Calculated properties

| formula | symmetry | method | remark | result |
|---|---|---|---|---|
| BaCeAlS4 | P21/m | r2SCAN+rVV10 | - | nearest-neighbour Al–S distance 2.22 Å; nearest-neighbour Ce–S distance 2.87 Å; nearest-neighbour Ba–S distance 3.09 Å |
| LaI2F | R3m, no. 160 | r2SCAN+rVV10 | - | nearest-neighbour La–F distance 2.47 Å; nearest-neighbour La–I distance 3.33 Å |
| La2O2(O2) | C2/m, no. 12 | DFT-r2SCAN | - | effective mass of holes at 36° to the a-axis 2.5 m0; hole mass along the b-axis 2.6 m0; mh* (36° from c*) 9.7 m0 |
| V2CoRh | P4/mmm, no. 123 | DFT-r2SCAN | - | ωp 5.15 eV; √⟨v_F²⟩ 3.52 ×10⁵ m/s; interconnect figure of merit ρλ 7.19 ×10⁻¹⁶ Ω m²; minimum plasma energy ħω_p 3.86 eV; largest principal plasma frequency 5.69 eV; figure of merit ρλ along the optimal transport axis 5.94 ×10⁻¹⁶ Ω m² |
| Tl4UO2(CO3)3 | C2/c, no. 15 | DFT-r2SCAN | - | nearest-neighbour C–O distance 1.25 Å; nearest-neighbour U–O distance 1.82 Å; nearest-neighbour Tl–O distance 2.78 Å |
| agmantinite (Ag2MnSnS4) | - | DFT-r2SCAN | - | mh* along a 1.0 m0; hole mass along the b-axis 2.6 m0; hole effective mass along the c axis 3.7 m0 |
| VWIr6 | P-6m2, no. 187 | DFT-r2SCAN | - | elastic stiffness C11 661 GPa; elastic stiffness C12 206 GPa; elastic stiffness C13 215 GPa; elastic stiffness C33 702 GPa; elastic stiffness C44 181 GPa |
| ScGaBr4 | C2/m, no. 12 | r2SCAN + SOC | - | valence-band spin splitting 0.00 meV; valence-band spin-splitting coefficient α 0.00 eV Å; spin splitting of the conduction band 0.00 meV; CB spin-splitting coefficient α 0.00 eV Å |
| Y4Ni4In | C2/m, no. 12 | DFT-r2SCAN | - | resistivity–mean free path product along the worst axis 29.5 ×10⁻¹⁶ Ω m² |
| YAuAl | Pnma, no. 62 | DFT-r2SCAN | - | G-modulus 50.8 GPa; E 131 GPa; negative ratio of transverse to axial strain 0.29; crystallographic density Dx 8.35 g/cm^3; hydrostatic bulk modulus 101 GPa; universal anisotropy index (5G_V/GR + KV/KR − 6) 0.21 |
| Li2CeMnCl8 | P2/m | r2SCAN+U+rVV10 | - | n(Ce 5d) per atom summed over filled states 2.0; n(Ce 4f) per atom summed over filled states 1.0; DOS-weighted average of E − E_VBM over occupied Ce 4f states -2.03 eV; n(Mn 3d) per atom summed over filled states 5.2; DOS-weighted average of E − E_VBM over occupied Mn 3d states -3.01 eV; n(Cl 3p) per atom summed over filled states 5.5 |
| Y3MgNi14 | R3m, no. 160 | DFT-r2SCAN | - | log-log slope of magnetic moment versus volume 2.07; hydrostatic bulk modulus 151 GPa |
| La2Ir4InSi3 | P-4m2, no. 115 | DFT-r2SCAN | - | average interband ε₂ between 800 and 2500 nm 31 |
| Sr2IrCu3Ga4 | P-4m2 | DFT-r2SCAN | - | ratio of absorption cross-section to particle volume for a small sphere suspended in water at wavelengths of 400 to 700 nm 26 μm²/μm³; ratio of absorption cross-section to particle volume for a small sphere suspended in water at wavelengths of 700 to 1350 nm 4.0 μm²/μm³ |
| LaZrAu2Ga2 | P-6m2 | DFT-r2SCAN | - | average interband ε₂ between 800 and 2500 nm 22 |
| Cu2PdGe | Fmmm | DFT-r2SCAN | - | principal component of the electric field gradient at the palladium site -6.65 ×10²¹ V/m²; ηQ(Pd) 0.44; magnitude of the Pd quadrupole coupling constant 106 MHz; highest Pd NQR frequency 30.7 MHz; principal component of the electric field gradient at the germanium site -2.95 ×10²¹ V/m²; ηQ(Ge) 0.82 |
| Zr2Au3 | I4/mmm, no. 139 | DFT-r2SCAN | - | unsigned on-site spin magnetic moment (Zr, w/ SOC) 0.14 μB |
| TlBa2YO5 | Cmc2_1, no. 36 | DFT-r2SCAN | - | average QTAIM atomic volume of Tl 17.9 Å³; average QTAIM atomic volume of Ba 23.0 Å³; average QTAIM atomic volume of Y 12.8 Å³; average QTAIM atomic volume of O 15.2 Å³ |
| Sr18Co12O35 | P1, no. 1 | r2SCAN+U | - | nearest-neighbour Co–O distance 1.82 Å; nearest-neighbour Sr–O distance 2.39 Å |
| Ag2Ga5Al4 | C2/m, no. 12 | DFT-r2SCAN | - | Bader partial charge averaged over Ag sites -0.75 e; Bader partial charge averaged over Ga sites -0.29 e; Bader partial charge averaged over Al sites 0.74 e |
| NH4Zn4(NH3)(PO4)3 | P-1 | r2SCAN shifted to the HSE06 gap | - | refractive index extrapolated to infinite wavelength 1.58; ε_inf 2.48; real refractive index (589 nm) 1.59; birefringence Δn at long wavelengths 0.010; birefringence Δn at 589 nm 0.011; reciprocal dispersive power 70 |
| V3Al2N | P4_132, no. 213 | DFT-r2SCAN | metallic, and in good metals electrons carry most of the heat | bulk/shear modulus ratio 1.56; compressional wave velocity 8.66 km/s; sound velocity vT (shear mode) 5.09 km/s; mean sound velocity vm 5.64 km/s; Debye characteristic temperature 735 K; minimum lattice thermal conductivity κ_min 2.0 W m⁻¹ K⁻¹ |
| Fe2P2O7 | P-1, no. 2 | r2SCAN+U | - | effective mass of holes at 39° to the bc-plane normal 35 m0; effective hole mass along a direction tilted 38° from the c axis 48 m0 |
| Mg5Pt4Cu | P4/mmm, no. 123 | DFT-r2SCAN | - | elastic stiffness C11 203 GPa; elastic stiffness C12 69.1 GPa; elastic stiffness C13 103 GPa; elastic stiffness C33 135 GPa; elastic stiffness C44 84.7 GPa; elastic stiffness C66 65.6 GPa |